Q: What does HSE06-D3(BJ) on r2SCAN+rVV10 geometries give for a parallel bilayer of PtS2 on HfS2 in AbC CaB stacking (sites lettered from the bottom, anions in capitals, strained to a common lattice) (remark: not checked against measurements; sensitive to the layer spacing, which this method didn't relax)?
A: The ΔE relative to AbC AbC stacking is 143.49 meV per unit cell.

Q: What does PBEsol on HSE06 geometries give for the (B_C–N_C) defect complex in 4H-silicon carbide (4H polytype, charge +1, spin 1/2, on the hexagonal site of C and the quasi-cubic site of C, about C1 symmetry, nucleus: Si with 3 C at 1.87 to 1.91 Å and 1 B at 1.98 Å, 1.98 Å from the atom with the most spin)?
A: The N↑ − N↓ in the atom's Voronoi cell is 0.039 electrons.

Q: What does transition-state theory on r2SCAN+rVV10 give for the reaction HfCl4 → HfCl3* + Cl* at a full inhibitor layer of methanesulfonic acid (bound by MeSO3H → CH3SO3* + ½ H2; 5.7 per nm²), less one molecule per cell, on clean Ru(0001) surface (1.57 nm² cell, gas at 10 Pa) (remark: not checked against measurements; a lower path may exist; from a constrained structure, not a true saddle; includes a rearrangement of the surface; the inhibitors move aside, over an unknown barrier; the top may be a constrained point on the way into the layer; with estimated vibrations)?
A: The log₁₀ of the Arrhenius prefactor for the surface reaction starting from the adsorbed state, in s⁻¹, at 250 °C is 12.6 and the log10 of the surface reaction rate constant relative to the adsorbed state, k in s⁻¹, T = 250 °C is 0.9.

Task: estimate the r2SCAN+rVV10 on rescaled rev-vdW-DF2 geometries result for S in place of one Ti atom 4.0 Å below the Al-terminated Al3Ti(110) surface (S relaxes off the site) (remark: the same calculation in rev-vdW-DF2 missed its lab check on pure metals).
Answer: E_sub (S from H2S(g) − H2(g), Ti to Ti(s)) 1.84 eV

Task: estimate the r2SCAN ΔSCF on r2SCAN+rVV10 geometries result for a Si atom (bonded to 2 H, and to O and Ir of the surface) of intact adsorbed SiH2 on Ir(111)-(2×2)-O (θ = 1/4, fcc sites) (coverage 0.98 per nm²) (remark: its lab check passed, but had no case like this; at best metastable, as a reacted form is lower; a bond of the surface opens).
Answer: Si 2p3/2 binding energy (referenced to the Fermi level, calibrated to one measured line) 99.44 eV

Task: estimate the ωB97M-V//r2SCAN+rVV10 result for the etch step *Hf + *OH + HCl(g) → *Hf-Cl + H2O(g) (HCl turning OH into H2O) on hydroxylated monoclinic HfO2(-111), with 2.3 terminal OH and 2.3 bridging OH per nm² (1.31 nm² cell) (remark: not checked against measurements; a better way to the gas may need less; other bonds change too).
Answer: desorption energy of the gaseous reaction product 3.15 eV

Q: What does rev-vdW-DF2 give for CH3C(CH3)NC(CH3)N* dissociation into CH3C(CH3)N* and CH3CN* on the Co/Si-terminated CoSi(100) surface (remark: this method missed its lab check)?
A: The intrinsic activation energy of the surface step, from the adsorbed reactant is 0.59 eV.

Task: estimate the LAK + Boltzmann transport with a constant mean free path result for orthorhombic intermetallic SrPb [Cmcm, no. 63] (r2SCAN structure, axes c < a < b) (remark: the same calculation in r2SCAN missed its lab check; a component's sign depends on the scattering that is assumed; so anisotropic that a polycrystal's value can lie far from the mean).
Answer: ordinary R_H at 295 K (H ∥ a, low-field limit, negative if electron-like) -22.1 ×10⁻¹⁰ m³/C, initial slope dρ_H/dB of the ordinary Hall resistivity for B ∥ b at 295 K (negative if electron-like) 1.58 ×10⁻¹⁰ m³/C, low-field ordinary Hall coefficient R_H at 295 K for B ∥ c -8.00 ×10⁻¹⁰ m³/C and low-field ordinary Hall constant at 295 K, averaged over field directions (positive if hole-like) -9.50 ×10⁻¹⁰ m³/C

Q: What does DFT-HSE06 give for Ca-doped wurtzite ZnO with Ca on 4.17% of cation sites (stress-free, one quasi-random Zn46Ca2O48 cell) (remark: not checked against measurements)?
A: The squared thickness-mode coupling factor k_t² is 8.3 %.

Task: estimate the transition-state theory on HSE06-D3(BJ)//r2SCAN+rVV10 result for the reaction Cl* + H* → HCl(g) (recombinative desorption) at two neighbouring top atoms (Si-Cl and Si-H) on hydrogen-passivated silicon (111) surface outside the reaction site (1.15 nm² cell) (remark: r2SCAN+rVV10 missed its lab check on barriers; the saddle may be that of another motion).
Answer: log10 k (k in s⁻¹) at 400 °C -8.8, log10 k (k in s⁻¹) at 600 °C -3.4, log10 k (k in s⁻¹) at 800 °C -0.1 and log10 k (k in s⁻¹) at 1000 °C 2.2

Q: What does RPBE give for tetragonal intermetallic Pd2Be [I4/mmm, no. 139] (remark: not checked against measurements)?
A: The electron-phonon coupling constant λ is 0.166, the transport e-ph coupling strength in the a direction, λ_tr,a is 0.147, the transport EPC constant λ_tr (c axis) is 0.181 and the logarithmic mean phonon energy, ω_log is 19.0 meV.

Q: What does RPBE on rescaled r2SCAN geometries give for an isolated [10-10] nanowire with a diameter of 0.57 nm, made of hexagonal tantalum nitride [P-6m2, no. 187] (12 atoms per repeat, as Ta6N6, 300 K, current along the wire) (remark: not checked against measurements; run without spin, though it may be magnetic)?
A: The ballistic conductance for a Fermi level shift of -0.2 eV is 1.91 G₀, the ballistic conductance for a Fermi level shift of -0.1 eV is 0.666 G₀, the ballistic conductance for a Fermi level shift of +0.1 eV is 0.609 G₀ and the ballistic conductance for a Fermi level shift of +0.2 eV is 1.62 G₀.

Task: estimate the HSE06 on r2SCAN geometries result for an O atom (bonded to 1 In, 1 Ga and 2 Zn; 3.02 Å from the defect) at an O vacancy holding one H (charge +1; as H on metal; the missing O was bonded to 3 In; nearest metals In at 2.0 Å, In at 2.1 Å, In at 2.3 Å, Zn at 3.1 Å and In at 3.1 Å) in amorphous form of InGaZnO4 (remark: such values missed their lab check; a learned potential made the glass).
Answer: ¹⁷O quadrupole coupling constant (C_Q) -1.73 MHz

Task: estimate the RPBE//rev-vdW-DF2 result for the elementary step CH3CCHC* + * → CH2CCHC* + H* on Co(0001).
Answer: intrinsic activation energy of the surface step, from the adsorbed reactant 0.60 eV

Task: estimate the r2SCAN-D4//ωB97X-D3(BJ) result for the MoH2F2 + F channel of gas-phase MoH2F3 dissociation (remark: not checked against measurements; a ground state's spin is unsure).
Answer: dissociation energy at 0 K 4.50 eV

Q: What does PBE0-D3(BJ) on r2SCAN+rVV10 geometries give for the reaction Si-O + H2O → Si-OH + H-O of one molecule with one Si-O bond in amorphous Na2Si2O5 (at one 1.56 Å bond picked as typical, with the attacked Si bonded to 4 O, and the leaving O to 1 Si and 3 Na at angles of 112°, 113° and 144° to the bond) (remark: barely checked against measurements; a learned potential made the glass; other bonds change too; probably about 0.2 eV too low, to judge by coupled cluster on molecules; the search is unsure in glasses with a metal; the attacked bond doesn't fully break; includes a lasting rearrangement of the glass)?
A: The ΔE‡ (relative to the separated gas molecule and glass) is 1.14 eV.

Task: estimate the DFT-r2SCAN result for a Ga atom (bonded to 5 O; 3.21 Å from the defect) at an O vacancy holding one H (charge +1; as H on metal; the missing O was bonded to 2 In and 2 Ga; nearest metals Ga at 1.8 Å, Ga at 2.0 Å, In at 2.3 Å, In at 2.4 Å and Ga at 3.4 Å) in a-In–Ga–Zn–O with cation ratio In:Ga:Zn = 4:1:1 (remark: such values missed their lab check; a learned potential made the glass).
Answer: gallium-71 quadrupolar coupling C_Q 25.7 MHz and quadrupole asymmetry parameter η 0.39

Q: What does a collision-limit estimate on PBE0-D3(BJ) give for the gas-phase reaction Cr(mmp)3 → Cr(mmp)2 + mmp (mmp: 1-methoxy-2-methyl-2-propoxo) (remark: not checked against measurements)?
A: The upper-bound log10 k(p→∞) at 200 °C, with k in s⁻¹ is -10.2, the upper-bound log10 k(p→∞) at 300 °C, with k in s⁻¹ is -4.6 and the upper-bound log10 k(p→∞) at 400 °C, with k in s⁻¹ is -0.6.

Task: estimate the r2SCAN+rVV10 result for the reaction Si-N + H2O → Si-OH + H-N of one molecule with one Si-N bond in amorphous SiOCN with 11% H (modelled as Si40O40N18C10H14) (at one 1.73 Å bond picked as typical, with the attacked Si bonded to 2 O, 1 N and 1 C, and the leaving N to 3 Si at angles of 116° and 118° to the bond) (remark: this method missed its lab check on reaction energies; the glass is a bond-switching model; the attacked bond doesn't fully break).
Answer: energy of the product minus that of the free molecule plus the empty glass 0.84 eV

Q: What does ωB97M-V//ωB97X-D3(BJ) give for the gas-phase dissociative electron attachment e⁻ + GeMe3(SiMe3) → GeMe3 + SiMe3⁻ (remark: not checked against measurements)?
A: The 0 K thermochemical limit for the reaction is 2.36 eV.

Q: What does ωB97M-V//PBE0-D3(BJ) give for the gas-phase reaction LaEt3 + H2O → LaEt2(OH) + C2H6 (remark: not checked against measurements; the reactants first form a complex; the barrier from the reactants' complex may be much higher)?
A: The Δ‡H (one step, 298 K, from separated reactants) is -65.3 kJ/mol, the one-step Gibbs free energy barrier at 298 K and 1 bar relative to the separated reactants is -24 kJ/mol, the one-step Gibbs free energy barrier at 500 K and 1 bar relative to the separated reactants is 5 kJ/mol and the one-step Gibbs free energy barrier at 700 K and 1 bar relative to the separated reactants is 34 kJ/mol.

Task: estimate the PBE0-D3(BJ)//ωB97X-D3(BJ) result for the gas-phase dissociation GaMe3(AsH3) → GaMe2(AsH3) + CH3 (remark: not checked against measurements).
Answer: dissociation energy at 0 K 3.13 eV

Task: estimate the DFT-PBEsol result for Al at the Ir(111)/TaN(0001) coincidence interface with Ta-terminated WC-type TaN (one solute atom per 1.02 nm², matched at 16:13 surface cells, rotated by 13.9°, TaN strained by 2.7% and 2.7%) (remark: not checked against measurements; an idealized interface, with no sites tried inside the TaN).
Answer: min E_seg vs. substitutional solute in bulk Ir (E_seg < 0: segregation favored) -0.09 eV

Task: estimate the BEEF-vdW on rescaled rev-vdW-DF2 geometries result for a single Si-for-Co substitution 0.2 Å under the mixed Al–Co termination of CoAl(110) (remark: the same calculation in rev-vdW-DF2 missed its lab check on pure metals).
Answer: reaction energy for substituting Si for Co, consuming solid Si and forming ferromagnetic solid Co 0.29 eV and E_segr from a like site at 4.1 Å depth to this site (negative if exothermic) -1.86 eV